cubic silicon (Fd-3m, No. 227), intrinsic SF on (111), 3% out-of-plane compression, with work against the resulting constant stress counted in the energy, periodic array with 52 Å spacing / HSE06 on r2SCAN geometries (remark: not checked against measurements; a shift away from the gap comes only from the repetition) / calculated band gap narrowing: -0.003 eV / valence band edge relative to the perfect crystal's: -0.011 eV / conduction band edge relative to the perfect crystal's: -0.008 eV
cubic beryllium telluride (F-43m, No. 216), (110) antiphase boundary, repeat distance 30 Å / TASK on r2SCAN geometries (remark: not checked against measurements) / calculated band gap narrowing: 3.005 eV / valence band edge relative to the perfect crystal's: 1.400 eV / conduction band edge relative to the perfect crystal's: -1.605 eV
cubic gallium arsenide (F-43m, No. 216), intrinsic SF on (111), repeat distance 46 Å / DFT (r2SCAN) (remark: not checked against measurements; a shift away from the gap comes only from the repetition) / calculated band gap narrowing: 0.012 eV / valence band edge relative to the perfect crystal's: 0.023 eV / conduction band edge relative to the perfect crystal's: 0.011 eV
hexagonal silicon carbide (P63mc, No. 186), I1 stacking fault on (0001), repeat distance 48 Å / DFT (r2SCAN) (remark: not checked against measurements; a shift away from the gap comes only from the repetition) / calculated band gap narrowing: -0.037 eV / valence band edge relative to the perfect crystal's: 0.012 eV / conduction band edge relative to the perfect crystal's: 0.049 eV
cubic zinc telluride (F-43m, No. 216), intrinsic SF on (111), repeat distance 49 Å / HSE06 on r2SCAN geometries (remark: a shift away from the gap comes only from the repetition) / calculated band gap narrowing: 0.000 eV / valence band edge relative to the perfect crystal's: 0.008 eV / conduction band edge relative to the perfect crystal's: 0.007 eV
hexagonal boron nitride (P63mc, No. 186), (11-20) IDB*, repeat distance 30 Å / TASK on r2SCAN geometries (remark: not checked against measurements; a shift away from the gap comes only from the repetition) / calculated band gap narrowing: 0.023 eV / valence band edge relative to the perfect crystal's: -0.009 eV / conduction band edge relative to the perfect crystal's: -0.032 eV
cubic aluminum antimonide (F-43m, No. 216), (110) antiphase boundary, laterally displaced from the ideal geometry, in-plane biaxial strain ε = −2%, periodic faults 31 Å apart / DFT (r2SCAN) (remark: not checked against measurements) / calculated band gap narrowing: 0.166 eV / valence band edge relative to the perfect crystal's: 0.100 eV / conduction band edge relative to the perfect crystal's: -0.065 eV
cubic carbon (Fd-3m, No. 227), coherent twin boundary with (111) as the twin plane, 3% out-of-plane compression, with work against the resulting constant stress counted in the energy, periodic array with 36 Å spacing / HSE06 on r2SCAN geometries (remark: not checked against measurements; a shift away from the gap comes only from the repetition) / calculated band gap narrowing: -0.040 eV / valence band edge relative to the perfect crystal's: -0.014 eV / conduction band edge relative to the perfect crystal's: 0.026 eV
hexagonal beryllium oxide (P63mc, No. 186), (0001) I3 (T2) stacking fault, repeat distance 52 Å / TASK on r2SCAN geometries (remark: not checked against measurements) / calculated band gap narrowing: 0.076 eV / valence band edge relative to the perfect crystal's: 0.027 eV / conduction band edge relative to the perfect crystal's: -0.049 eV
GaP (P63mc), extrinsic stacking fault on (0001), repeated every 54 Å / HSE06 on r2SCAN geometries (remark: a shift away from the gap comes only from the repetition) / calculated band gap narrowing: -0.008 eV / valence band edge relative to the perfect crystal's: -0.010 eV / conduction band edge relative to the perfect crystal's: -0.002 eV
hexagonal gallium nitride (P63mc, No. 186), I2 stacking fault on (0001), biaxially compressed by 2% in the plane, recurring with a period of 47 Å / HSE06 on r2SCAN geometries (remark: not checked against measurements) / calculated band gap narrowing: 0.046 eV / valence band edge relative to the perfect crystal's: 0.020 eV / conduction band edge relative to the perfect crystal's: -0.026 eV / calculated band gap without the fault: 3.307 eV
cubic beryllium selenide (F-43m, No. 216), hexagonal stacking inclusion, four layers thick, on (111), both boundaries taken together, periodic images 57 Å apart / HSE06 on r2SCAN geometries (remark: not checked against measurements; a shift away from the gap comes only from the repetition) / calculated band gap narrowing: 0.003 eV / valence band edge relative to the perfect crystal's: 0.041 eV / conduction band edge relative to the perfect crystal's: 0.038 eV
cubic aluminum phosphide (F-43m, No. 216), (110) APB with an in-plane rigid-body translation, after in-plane rigid-body translation from the ideal structure, repeat period 30 Å / TASK on r2SCAN geometries (remark: not checked against measurements; a shift away from the gap comes only from the repetition) / calculated band gap narrowing: 0.180 eV / valence band edge relative to the perfect crystal's: 0.216 eV / conduction band edge relative to the perfect crystal's: 0.036 eV
InN (P63mc), I3 (T2) stacking fault on (0001), repeated every 52 Å / TASK on r2SCAN geometries (remark: not checked against measurements) / calculated band gap narrowing: 0.080 eV / valence band edge relative to the perfect crystal's: 0.046 eV / conduction band edge relative to the perfect crystal's: -0.034 eV
hexagonal zinc sulfide (P63mc, No. 186), I1 stacking fault on (0001), repeat distance 47 Å / HSE06 on r2SCAN geometries (remark: a shift away from the gap comes only from the repetition) / calculated band gap narrowing: 0.005 eV / valence band edge relative to the perfect crystal's: -0.001 eV / conduction band edge relative to the perfect crystal's: -0.006 eV
cubic aluminum arsenide (F-43m, No. 216), coherent twin boundary with (111) as the twin plane, rotational twin, 3% out-of-plane tensile strain, constant-stress energetics (work against the stress included), periodic array with 34 Å spacing / HSE06 on r2SCAN geometries (remark: not checked against measurements; a shift away from the gap comes only from the repetition) / calculated band gap narrowing: -0.042 eV / valence band edge relative to the perfect crystal's: 0.012 eV / conduction band edge relative to the perfect crystal's: 0.053 eV